When the (110) facet of orthorhombic LaNiSn2 (Cmcm) (without spin polarization) is calculated with r2SCAN, the work function φ is 3.29 eV.